DFT results

- Li7Mn5O12 (space group P2/m), -3% biaxial strain in the (100) plane: r²SCAN (remark: doubtful: the run may have ended in a false, metastable or unconverged electronic or spin state) magnetic moment 0.66 μB/atom
- rhombohedral PtPdSb4 (space group R-3m, No. 166): PBEsol+DMFT theoretical band gap 0.00 eV
- trigonal TiCo2NiSi5 (space group P3m1, No. 156): OFR2 (remark: doubtful: it includes the strain energy of another functional's geometry) formation energy -0.52 eV/atom
- trigonal Zr3NbAl2C2 (space group P3m1, No. 156), biaxially strained by +2% in the (0001) plane: BEEF-vdW density of states within about 0.2 eV of the Fermi level 0.388 states/eV per atom, energy relative to the unstrained cell 10.38 meV/atom, mean in-plane stress, positive in tension 4.935 GPa
- hexagonal GaBN2 (space group P-6m2, No. 187), pressurized to 3 GPa: HSE06+D3 change in volume -10.57 %
- Sc2Al2GaN5 (space group R-3m): r2SCAN+rVV10 formation energy -1.49 eV/atom
- InGa5P2Sb4 (space group P3m1): MACE-MPA-0 (machine-learned potential) (remark: without LO-TO splitting) highest zone-center phonon 344 cm-1
- Mn2SiGe (space group P21): optB88-vdW density of states within about 0.2 eV of the Fermi level 0.679 states/eV per atom, spin polarisation near the Fermi level -46.11 %, largest spin moment on one atom 1.076 μB
- tetragonal WIr4 (space group I4/m, No. 87): r2SCAN-L density of states within about 0.2 eV of the Fermi level 0.850 states/eV per atom
- orthorhombic HgGe2SnSe4 (space group Cmmm, No. 65): rMS-RPBEl (remark: doubtful: it includes the strain energy of another functional's geometry) formation energy -0.11 eV/atom
- orthorhombic TiNi5 (space group Cmmm, No. 65): MEAM (force field) shear modulus (Hill average) 92.09 GPa, Young's modulus (Hill average) 232.7 GPa, Poisson's ratio (Hill average) 0.264, longitudinal speed of sound in a polycrystal 5.947 km/s, transverse speed of sound in a polycrystal 3.370 km/s, elastic Debye temperature 492.1 K
- monoclinic strontium nitride (space group C2/m, No. 12): r²SCAN theoretical smallest direct gap 1.262 eV
- monoclinic Co3Pt3Cu (space group Cm, No. 8): PET-OMat-S (machine-learned potential) lowest optical phonon at the zone centre (negative if imaginary) 76.14 cm⁻¹
- trigonal W2Ru7Ir (space group P3m1, No. 156): SevenNet-0 (machine-learned potential) formation energy 0.06 eV/atom
- tetragonal SrInAlSe4 (space group P4/nbm, No. 125): HSE volume 29.0 Å³/atom
- monoclinic TiZn2Al5 (space group C2/m, No. 12), +2% (010) biaxial strain, out-of-plane dimension fixed: HSE theoretical band gap 0.00 eV